{"compound": "BCuF4", "space_group": "P21/c", "method": "r2SCAN", "bulk over shear modulus": 1.76, "longitudinal sound speed [km/s]": 2.98, "transverse sound speed [km/s]": 1.69, "mean sound speed [km/s]": 1.88, "Debye temperature [K]": 246, "minimum lattice thermal conductivity [W/(m K)]": 0.68}
{"compound": "La6SnAs2Te3", "space_group": "C2/m", "method": "r2SCAN+rVV10", "remark": "metallic, and in good metals electrons carry most of the heat", "bulk over shear modulus": 1.79, "longitudinal sound speed [km/s]": 4.12, "transverse sound speed [km/s]": 2.33, "mean sound speed [km/s]": 2.59, "Debye temperature [K]": 241, "minimum lattice thermal conductivity [W/(m K)]": 0.48}
{"compound": "Al12RuY4", "space_group": "Im-3m", "method": "r2SCAN", "remark": "metallic, and in good metals electrons carry most of the heat", "bulk over shear modulus": 1.52, "longitudinal sound speed [km/s]": 6.45, "transverse sound speed [km/s]": 3.82, "mean sound speed [km/s]": 4.23, "Debye temperature [K]": 474, "minimum lattice thermal conductivity [W/(m K)]": 1.1}
{"compound": "HfO5Te", "space_group": "C2/c", "method": "r2SCAN", "bulk over shear modulus": 1.85, "longitudinal sound speed [km/s]": 7.04, "transverse sound speed [km/s]": 3.94, "mean sound speed [km/s]": 4.39, "Debye temperature [K]": 563, "minimum lattice thermal conductivity [W/(m K)]": 1.5}
{"compound": "CrMnNbW", "space_group": "F-43m", "method": "r2SCAN", "remark": "metallic, and in good metals electrons carry most of the heat", "bulk over shear modulus": 2.18, "longitudinal sound speed [km/s]": 6.09, "transverse sound speed [km/s]": 3.25, "mean sound speed [km/s]": 3.63, "Debye temperature [K]": 450, "minimum lattice thermal conductivity [W/(m K)]": 1.2}
{"compound": "NH4ZrF5·H2O", "space_group": "P21/c", "method": "r2SCAN+rVV10", "bulk over shear modulus": 2.26, "longitudinal sound speed [km/s]": 4.25, "transverse sound speed [km/s]": 2.24, "mean sound speed [km/s]": 2.51, "Debye temperature [K]": 356, "minimum lattice thermal conductivity [W/(m K)]": 1.1}
{"compound": "Zr2MnNi3", "space_group": "P63/mmc", "method": "r2SCAN", "remark": "metallic, and in good metals electrons carry most of the heat", "bulk over shear modulus": 2.17, "longitudinal sound speed [km/s]": 5.58, "transverse sound speed [km/s]": 2.98, "mean sound speed [km/s]": 3.33, "Debye temperature [K]": 407, "minimum lattice thermal conductivity [W/(m K)]": 1.1}
{"compound": "AlGa3Sc2", "space_group": "Fmmm", "method": "r2SCAN", "remark": "metallic, and in good metals electrons carry most of the heat", "bulk over shear modulus": 1.48, "longitudinal sound speed [km/s]": 5.77, "transverse sound speed [km/s]": 3.44, "mean sound speed [km/s]": 3.81, "Debye temperature [K]": 436, "minimum lattice thermal conductivity [W/(m K)]": 1.0}
{"compound": "C5H5ClCuN2O3", "space_group": "C2/c", "method": "r2SCAN+rVV10", "bulk over shear modulus": 2.30, "longitudinal sound speed [km/s]": 4.14, "transverse sound speed [km/s]": 2.17, "mean sound speed [km/s]": 2.43, "Debye temperature [K]": 331, "minimum lattice thermal conductivity [W/(m K)]": 0.99}
{"compound": "AgAuCl4", "space_group": "C2/c", "method": "r2SCAN+rVV10", "bulk over shear modulus": 3.07, "longitudinal sound speed [km/s]": 2.36, "transverse sound speed [km/s]": 1.13, "mean sound speed [km/s]": 1.27, "Debye temperature [K]": 131, "minimum lattice thermal conductivity [W/(m K)]": 0.31}
{"compound": "Gd2O5Ti", "space_group": "P21/c", "method": "r2SCAN", "bulk over shear modulus": 3.06, "longitudinal sound speed [km/s]": 5.05, "transverse sound speed [km/s]": 2.41, "mean sound speed [km/s]": 2.71, "Debye temperature [K]": 332, "minimum lattice thermal conductivity [W/(m K)]": 0.93}
{"compound": "CaGa4Sr", "space_group": "Imm2", "method": "r2SCAN", "remark": "metallic, and in good metals electrons carry most of the heat", "bulk over shear modulus": 1.36, "longitudinal sound speed [km/s]": 4.48, "transverse sound speed [km/s]": 2.73, "mean sound speed [km/s]": 3.01, "Debye temperature [K]": 319, "minimum lattice thermal conductivity [W/(m K)]": 0.70}
{"compound": "CaMgPd4Sn2", "space_group": "R-3m", "method": "r2SCAN", "remark": "metallic, and in good metals electrons carry most of the heat", "bulk over shear modulus": 2.30, "longitudinal sound speed [km/s]": 3.83, "transverse sound speed [km/s]": 2.01, "mean sound speed [km/s]": 2.25, "Debye temperature [K]": 254, "minimum lattice thermal conductivity [W/(m K)]": 0.63}
{"compound": "Cr2Ni9Al", "space_group": "P4/mmm", "method": "r2SCAN", "remark": "metallic, and in good metals electrons carry most of the heat", "bulk over shear modulus": 1.90, "longitudinal sound speed [km/s]": 6.29, "transverse sound speed [km/s]": 3.50, "mean sound speed [km/s]": 3.89, "Debye temperature [K]": 522, "minimum lattice thermal conductivity [W/(m K)]": 1.5}
{"compound": "AlCOY", "space_group": "P63mc", "method": "r2SCAN", "bulk over shear modulus": 1.51, "longitudinal sound speed [km/s]": 8.29, "transverse sound speed [km/s]": 4.92, "mean sound speed [km/s]": 5.44, "Debye temperature [K]": 683, "minimum lattice thermal conductivity [W/(m K)]": 1.8}
{"compound": "FePd2Se2", "space_group": "Ibam", "method": "r2SCAN", "remark": "metallic, and in good metals electrons carry most of the heat", "bulk over shear modulus": 2.82, "longitudinal sound speed [km/s]": 4.03, "transverse sound speed [km/s]": 1.98, "mean sound speed [km/s]": 2.22, "Debye temperature [K]": 259, "minimum lattice thermal conductivity [W/(m K)]": 0.68}
{"compound": "Te6TiZr2", "space_group": "C2/m", "method": "r2SCAN+rVV10", "remark": "metallic, and in good metals electrons carry most of the heat", "bulk over shear modulus": 1.43, "longitudinal sound speed [km/s]": 2.96, "transverse sound speed [km/s]": 1.78, "mean sound speed [km/s]": 1.97, "Debye temperature [K]": 189, "minimum lattice thermal conductivity [W/(m K)]": 0.38}
{"compound": "F2OSn2", "space_group": "C2/m", "method": "r2SCAN+rVV10", "bulk over shear modulus": 1.65, "longitudinal sound speed [km/s]": 2.95, "transverse sound speed [km/s]": 1.71, "mean sound speed [km/s]": 1.90, "Debye temperature [K]": 215, "minimum lattice thermal conductivity [W/(m K)]": 0.52}
{"compound": "Co8IrS8", "space_group": "Fm-3m", "method": "r2SCAN", "remark": "metallic, and in good metals electrons carry most of the heat", "bulk over shear modulus": 1.59, "longitudinal sound speed [km/s]": 5.96, "transverse sound speed [km/s]": 3.49, "mean sound speed [km/s]": 3.87, "Debye temperature [K]": 479, "minimum lattice thermal conductivity [W/(m K)]": 1.2}
{"compound": "Tl3Al7S12", "space_group": "P21", "method": "r2SCAN", "bulk over shear modulus": 1.64, "longitudinal sound speed [km/s]": 3.55, "transverse sound speed [km/s]": 2.06, "mean sound speed [km/s]": 2.28, "Debye temperature [K]": 233, "minimum lattice thermal conductivity [W/(m K)]": 0.50}
{"compound": "Au2ScSi2Y", "space_group": "P3m1", "method": "r2SCAN", "remark": "metallic, and in good metals electrons carry most of the heat", "bulk over shear modulus": 1.99, "longitudinal sound speed [km/s]": 4.72, "transverse sound speed [km/s]": 2.59, "mean sound speed [km/s]": 2.88, "Debye temperature [K]": 322, "minimum lattice thermal conductivity [W/(m K)]": 0.77}
{"compound": "ClCsK2Mn3O14P4", "space_group": "P2/c", "method": "r2SCAN+U", "bulk over shear modulus": 1.58, "longitudinal sound speed [km/s]": 4.94, "transverse sound speed [km/s]": 2.90, "mean sound speed [km/s]": 3.21, "Debye temperature [K]": 385, "minimum lattice thermal conductivity [W/(m K)]": 0.97}
{"compound": "AgGeSr", "space_group": "Imm2", "method": "r2SCAN", "remark": "metallic, and in good metals electrons carry most of the heat", "bulk over shear modulus": 1.64, "longitudinal sound speed [km/s]": 3.93, "transverse sound speed [km/s]": 2.28, "mean sound speed [km/s]": 2.53, "Debye temperature [K]": 261, "minimum lattice thermal conductivity [W/(m K)]": 0.57}
{"compound": "C2CoLa", "space_group": "Amm2", "method": "r2SCAN", "remark": "metallic, and in good metals electrons carry most of the heat", "bulk over shear modulus": 1.95, "longitudinal sound speed [km/s]": 6.22, "transverse sound speed [km/s]": 3.43, "mean sound speed [km/s]": 3.82, "Debye temperature [K]": 477, "minimum lattice thermal conductivity [W/(m K)]": 1.3}